First-principles data

1L-WSeS/1L-WSe₂ / r²SCAN+rVV10 / binding energy between the layers 17.62 meV Å⁻² / interlayer distance 3.473 Å / interface dipole (ID) 0.048 eV
1L-ZrSe₂/1L-WS₂ / r²SCAN+rVV10 / binding energy between the layers 15.78 meV Å⁻² / interlayer distance 3.397 Å / interface dipole (ID) 0.058 eV